Computed values

1. the gas-phase ion-pair formation e⁻ + PtCl(CO) → PtCl⁻ + CO⁺ + e⁻: CCSD(T)//ωB97X-D3(BJ) (remark: not checked against measurements) 0 K thermochemical threshold energy 14.17 eV
2. MoF4⁻ formation from gaseous MoF4(NH2) by electron-induced dipolar dissociation with loss of NH2⁺: r2SCAN-D4//ωB97X-D3(BJ) (remark: not checked against measurements) 0 K thermochemical threshold energy 12.00 eV
3. formation of the I⁺/PO2⁻ ion pair in electron collisions with free PO2I molecules: CCSD(T)//ωB97X-D3(BJ) (remark: not checked against measurements) 0 K thermochemical threshold energy 9.00 eV
4. gas-phase dissociative ionization e⁻ + SiMe2(NMe2)2 → SiMe(NMe2)2⁺ + CH3 + 2 e⁻: CCSD(T)//ωB97X-D3(BJ) (remark: not checked against measurements) 0 K thermochemical threshold energy 9.00 eV
5. electron-induced heterolysis Si(OH)4 → Si(OH)3⁺ + OH⁻ in the gas phase: PBE0-D3(BJ)//ωB97X-D3(BJ) (remark: not checked against measurements) 0 K thermochemical threshold energy 10.86 eV
6. dissociative ionization of gaseous ReO(OH) by electron impact to give ReO + OH⁺ + 2 e⁻: PBE0-D3(BJ)//ωB97X-D3(BJ) (remark: not checked against measurements; a ground state's spin is unsure; lacks the spin-orbit correction) 0 K thermochemical threshold energy 17.98 eV
7. gas-phase dissociative ionization e⁻ + PH2(OiPr) → PH(OiPr) + H⁺ + 2 e⁻: ωB97M-V//ωB97X-D3(BJ) (remark: not checked against measurements) 0 K thermochemical threshold energy 16.73 eV
8. the gas-phase dissociative ionization e⁻ + AuCl(C2H4) → AuCl + C2H4⁺ + 2 e⁻: ωB97M-V//ωB97X-D3(BJ) (remark: not checked against measurements) 0 K thermochemical threshold energy 12.24 eV
9. gas-phase dissociative ionization e⁻ + CoCp(CO)2 → CoCp(CO) + CO⁺ + 2 e⁻: B2GP-PLYP-D3(BJ)//ωB97X-D3(BJ) (remark: not checked against measurements; the double hybrid and the other functionals disagree) 0 K thermochemical threshold energy 16.60 eV
10. gas-phase negative ion formation via e⁻ + ZrCl3(OSiH3) → ZrCl2(OSiH3)⁻ + Cl: B2GP-PLYP-D3(BJ)//ωB97X-D3(BJ) (remark: not checked against measurements) 0 K thermochemical threshold energy 3.90 eV
11. gas-phase electron-impact dissociative ionization SiOCl + e⁻ → O⁺ + SiCl + 2e⁻: r2SCAN-D4//ωB97X-D3(BJ) (remark: not checked against measurements) 0 K thermochemical threshold energy 19.51 eV
12. gas-phase ion-pair formation e⁻ + Sn(hmds)2 → Sn(hmds)⁺ + hmds⁻ + e⁻, hmds: bis(trimethylsilyl)amido: r2SCAN-D4//ωB97X-D3(BJ) (remark: not checked against measurements) 0 K thermochemical threshold energy 6.42 eV
13. gas-phase DEA reaction SiHBr2I + e⁻ → SiBr2I + H⁻: PBE0-D3(BJ)//ωB97X-D3(BJ) (remark: not checked against measurements) 0 K thermochemical threshold energy 2.86 eV
14. gas-phase dissociative ionization e⁻ + Ru(allyl)Cl(CO) → RuCl(CO) + allyl⁺ + 2 e⁻: ωB97M-V//ωB97X-D3(BJ) (remark: not checked against measurements; a ground state's spin is unsure) 0 K thermochemical threshold energy 11.17 eV
15. gas-phase DEA reaction ReO2Cl + e⁻ → ReO2 + Cl⁻: r2SCAN-D4//ωB97X-D3(BJ) (remark: not checked against measurements) 0 K thermochemical threshold energy 1.23 eV
16. gas-phase electron-impact dissociative ionization CBrI3 + e⁻ → Br⁺ + CI3 + 2e⁻: CCSD(T)//ωB97X-D3(BJ) 0 K thermochemical threshold energy 13.81 eV
17. gas-phase dissociative electron attachment e⁻ + BF3(NCMe) → BF2(NCMe) + F⁻, NCMe: acetonitrile: PBE0-D3(BJ)//ωB97X-D3(BJ) (remark: not checked against measurements) 0 K thermochemical threshold energy 2.36 eV
18. the gas-phase dissociative electron attachment e⁻ + IrH(CO)2 → Ir(CO)2⁻ + H: PBE0-D3(BJ)//ωB97X-D3(BJ) (remark: not checked against measurements) 0 K thermochemical threshold energy 0.72 eV
19. gas-phase dissociative ionization e⁻ + GaH(NMe2) → Ga(NMe2) + H⁺ + 2 e⁻: r2SCAN-D4//ωB97X-D3(BJ) (remark: not checked against measurements) 0 K thermochemical threshold energy 15.06 eV
20. dissociative electron attachment to gas-phase Se(NCO)2 producing Se(NCO)⁻ and NCO: r2SCAN-D4//ωB97X-D3(BJ) (remark: not checked against measurements) 0 K thermochemical threshold energy -0.07 eV
21. the gas-phase dissociative ionization e⁻ + TiCl2(NMe2) → TiCl2 + NMe2⁺ + 2 e⁻: r2SCAN-D4//ωB97X-D3(BJ) (remark: not checked against measurements; a ground state's spin is unsure; the ion is taken intact, though it has a lower isomer) 0 K thermochemical threshold energy 12.11 eV
22. gas-phase ion-pair formation e⁻ + Ni(NMe2) → Ni⁺ + NMe2⁻ + e⁻: ωB97M-V//ωB97X-D3(BJ) (remark: not checked against measurements; the double hybrid and the other functionals disagree) 0 K thermochemical threshold energy 9.28 eV
23. gas-phase dissociative electron attachment e⁻ + Hf(NMe2)2(OH)2 → Hf(NMe2)(OH)2⁻ + NMe2: r2SCAN-D4//ωB97X-D3(BJ) (remark: not checked against measurements) 0 K thermochemical threshold energy 3.44 eV
24. the gas-phase ion-pair formation e⁻ + AlMe2(O2CH) → AlMe(O2CH)⁺ + CH3⁻ + e⁻: B2GP-PLYP-D3(BJ)//ωB97X-D3(BJ) (remark: not checked against measurements) 0 K thermochemical threshold energy 9.96 eV
25. Mg⁺ + H + 2e⁻ channel of gas-phase MgH electron ionization: CCSD(T)//ωB97X-D3(BJ) (remark: not checked against measurements) 0 K thermochemical threshold energy 8.88 eV
26. dissociative ionization of gaseous Zn(SH)2 by electron impact to give Zn(SH) + SH⁺ + 2 e⁻: ωB97M-V//ωB97X-D3(BJ) (remark: not checked against measurements) 0 K thermochemical threshold energy 13.98 eV
27. gas-phase DEA reaction TaClBr4 + e⁻ → TaBr4 + Cl⁻: PBE0-D3(BJ)//ωB97X-D3(BJ) (remark: not checked against measurements) 0 K thermochemical threshold energy 0.02 eV
28. gas-phase negative ion formation via e⁻ + MoH2Cl → MoHCl⁻ + H: r2SCAN-D4//ωB97X-D3(BJ) (remark: not checked against measurements) 0 K thermochemical threshold energy 0.73 eV
29. gas-phase EI fragmentation SnF4(PH3) + e⁻ → [SnF3(PH3)]⁺ + F + 2e⁻: ωB97M-V//ωB97X-D3(BJ) (remark: not checked against measurements) 0 K thermochemical threshold energy 12.37 eV
30. gas-phase EI fragmentation PbOF2 + e⁻ → [PbOF]⁺ + F + 2e⁻: CCSD(T)//ωB97X-D3(BJ) (remark: not checked against measurements; a ground state's spin is unsure) 0 K thermochemical threshold energy 12.18 eV
31. gas-phase EI fragmentation GeH2F2 + e⁻ → [GeH2F]⁺ + F + 2e⁻: B2GP-PLYP-D3(BJ)//ωB97X-D3(BJ) (remark: not checked against measurements) 0 K thermochemical threshold energy 13.74 eV
32. gas-phase EI fragmentation CoBr3 + e⁻ → [CoBr2]⁺ + Br + 2e⁻: B2GP-PLYP-D3(BJ)//ωB97X-D3(BJ) (remark: not checked against measurements; a ground state's spin is unsure) 0 K thermochemical threshold energy 11.35 eV